Calculated properties

| Crystal | Space group | Method | Remark | Excess enthalpy over a mechanical mixture of Pmmm Pb$_{4}$SSe$_{2}$Te and Pmmm Sn$_{4}$SSe$_{2}$Te [meV/atom] |
|---|---|---|---|---|
| PbSn$_{3}$SSe$_{2}$Te | Pmmm | DFT-LDA | doubtful: the cell and its end members may not have kept one structure | -4.192 |
| ordered SnPbS$_{0.5}$SeTe$_{0.5}$ | Pmmm | GGA-PBEsol | doubtful: the cell and its end members may not have kept one structure | 7.425 |